Simulation summary

[GLLB-SC] Ba3SSe2 (space group P-3m1, #164): hole effective mass (harmonic mean over directions) = 0.621 mₑ
[rev-vdW-DF2] MgGeO3 (space group P21/m), +3% uniaxial strain along [010], other dimensions held: hole effective mass (harmonic mean over directions) = 3.944 mₑ, energy relative to the unstrained structure = 8.736 meV per atom, σ (uniaxial, tension positive) = 7.803 GPa
[rVV10] C6H6O7 (space group P2_12_12_1, #19), pressure: 0.5 GPa (remark: doubtful): hole effective mass (harmonic mean over directions) = 8.188 mₑ
[r2SCAN] ZnO (space group P3m1): hole effective mass (harmonic mean over directions) = 0.530 mₑ, median optical excitation energy = 7.965 eV; vs experiment: ZnO (wurtzite, P63mc): hole mass 0.59 m_e